Simulation summary

AgCIrSr2 (space group P4/mmm, no. 123); PBEsol; resistivity times mean free path, ρλ (in the basal plane): 58.14 10⁻¹⁶ Ω m²; resistivity times mean free path, ρλ (along c): 8.011 10⁻¹⁶ Ω m²; Poisson's ratio (Hill average): 0.282; longitudinal speed of sound in a polycrystal: 4.089 km/s; transverse speed of sound in a polycrystal: 2.254 km/s; elastic Debye temperature: 264.2 K
NiRu2 (space group P-3m1, no. 164), +1.6% biaxial strain in the (0001) plane; r2SCAN; resistivity times mean free path, ρλ (in the basal plane): 3.964 10⁻¹⁶ Ω m²; resistivity times mean free path, ρλ (along c): 6.040 10⁻¹⁶ Ω m²; mean in-plane stress, positive in tension: 9.486 GPa
AuCuV2 (space group P4mm, no. 99); SOGGA11; resistivity times mean free path, ρλ (in the basal plane): 7.030 10⁻¹⁶ Ω m²; resistivity times mean free path, ρλ (along c): 14.04 10⁻¹⁶ Ω m²
Hf2Sb3Sn (space group P-4m2, no. 115); PBEsol; resistivity times mean free path, ρλ (in the basal plane): 19.65 10⁻¹⁶ Ω m²; resistivity times mean free path, ρλ (along c): 46.69 10⁻¹⁶ Ω m²; Poisson's ratio (Hill average): 0.276; longitudinal speed of sound in a polycrystal: 4.056 km/s; transverse speed of sound in a polycrystal: 2.258 km/s; elastic Debye temperature: 262.6 K